Computed values

## ordered In₀.₅Ga₀.₅P₀.₅As₀.₅ (space group R3m), +0.75% uniaxial strain along [0001]
GGA-PBEsol results
calculated band gap: 0.00 eV